DFT results

## CH3F adsorbed on bare cubic TaN(100), distorted, coverage 0.65 per nm², intact
rev-vdW-DF2 results
remark: the thin slab distorts; the surface is metastable, as it has a lower form; at best metastable, as a reacted form is lower in r2SCAN+rVV10
shortest adsorbate–surface F–Ta distance: 2.35 Å